First-principles data

formula	symmetry	system	theory	remark	result
sapphire (Al₂O₃)	-	complex formed by a substitutional Zn impurity at the Al site and an O-site vacancy (Zn_{Al}–V_{O}), ground-state configuration in each charge state	HSE06	the supercell may bias an open shell's anisotropy; not checked against measurements	slope of the formation energy with tensile biaxial strain in the (001) plane (charge 0) -93 meV/%; slope of the formation energy with tensile strain under uniaxial stress along [100] (charge 0, minimum over orientations) -66 meV/%; slope of the formation energy with tensile strain under uniaxial stress along [100] (charge 0, maximum over orientations) 7 meV/%
alpha-quartz SiO2	P3221	Hf on Si's site next to Hf on Si's site, in its lowest form at each charge	HSE06	the supercell may bias an open shell's anisotropy; depends on the cell's size; not checked against measurements	slope of the formation energy with tensile biaxial strain in the (001) plane (charge +1, Fermi level at the valence band top) -79 meV/%; slope of the formation energy with tensile strain under uniaxial stress along [100] (charge +1, Fermi level at the valence band top, minimum over orientations) -60 meV/%; slope of the formation energy with tensile strain under uniaxial stress along [100] (charge +1, Fermi level at the valence band top, maximum over orientations) -1 meV/%